{"formula": "OsO2Cl2", "sg": "I4/mmm", "case": "two-dimensional crystal, 2 monolayers", "xc": "r²SCAN+D3(BJ)", "remark": "doubtful", "cleaving energy [J/m2]": 0.29}
{"formula": "SrGeV2O8(110) surface", "sg": "C2/m", "case": "9.2 Å slab", "xc": "SCAN", "calculated band gap E_g [eV]": 2.96}
{"formula": "orthorhombic lanthanum yttrium oxide(100) surface", "case": "9.1 Å slab", "xc": "PBEsol", "calculated band gap E_g [eV]": 3.15}
{"formula": "BaTl2Cr2O8", "sg": "R-3m", "case": "neutral O(i) center, 26-site supercell", "xc": "r²SCAN", "largest atomic shift in the host crystal [Å]": 0.215}
{"formula": "TaNbPd4", "sg": "Cmmm", "xc": "MS-B86bl", "density of states within about 0.4 eV of the Fermi energy [states/eV per atom]": 0.536}
{"formula": "TaNb2O6(001) surface", "sg": "P42/mnm", "case": "13.1 Å slab", "xc": "HSE06", "calculated band gap E_g [eV]": 0.00}
{"formula": "ScRhPt2", "sg": "C2/m", "xc": "PBEsol", "elastic-constant Debye temperature T_D [K]": 380.2}
{"formula": "Al2S3", "sg": "I41md", "xc": "r²SCAN", "formation energy per atom [eV/atom]": -1.24, "measured": "Al2S3 (P61): formation enthalpy = -724 kJ/mol (single crystal, 298 K)"}
{"formula": "NbW2S3Te2Se", "sg": "Cm", "xc": "MACE-MPA-0 (machine-learned potential)", "remark": "doubtful: it includes the strain energy of another functional's geometry", "mixing energy relative to NbW2S3Te3 and NbW2S3Se3 in the Cm structure [meV atom⁻¹]": 11.81}
{"formula": "MoPt6Ni5", "sg": "Cmmm", "case": "Ga(Pt) center (next to 2 Mo, 6 Ni and 4 Pt), 1 in every 18 substituted", "xc": "HSEsol", "remark": "doubtful: the cells may be in different spin or electronic states, so their differences needn't come from the stated change", "density of states within about 0.4 eV of the Fermi energy [states/eV per atom]": 0.393, "spin polarisation of the electronic states near the Fermi level [%]": -9.60, "net spin magnetisation per cell [Bohr magnetons]": 15.07, "highest spin moment of any atom [Bohr magnetons]": 1.286}
{"formula": "YNiP", "sg": "P63/mmc", "case": "Co(Ni) center, 1 in every 12 substituted", "xc": "r²SCAN", "density of states within about 0.4 eV of the Fermi energy [states/eV per atom]": 0.476}
{"formula": "CoTi2S4(001) surface", "sg": "C2/m", "case": "15.3 Å slab", "xc": "r²SCAN+rVV10", "calculated band gap E_g [eV]": 0.00}
{"formula": "La2Cr2CSi2(100) surface", "sg": "I4/mmm", "case": "4.0 Å slab", "xc": "PBEsol", "work function φ [eV]": 3.35}
{"formula": "Mg5Sb", "sg": "Cmmm", "case": "Sn(Mg) center (site 2 of 3), 1 in every 30 substituted", "xc": "AM05", "density of states within about 0.4 eV of the Fermi energy [states/eV per atom]": 0.412}
{"formula": "MgCdO2", "sg": "I-42d", "case": "neutral Vac(Mg) center, 32-site supercell", "xc": "PBEsol", "net spin magnetisation per cell [Bohr magnetons]": 2, "highest spin moment of any atom [Bohr magnetons]": 0.389}
{"formula": "Rh3Bi2S2", "sg": "I213", "case": "Se substituting for S, 1 in 8", "xc": "HSE06", "remark": "doubtful: the cells may differ in a second way, such as a distortion that only some of them made, so their differences needn't come from the stated change", "density of states within about 0.4 eV of the Fermi energy [states/eV per atom]": 0.335}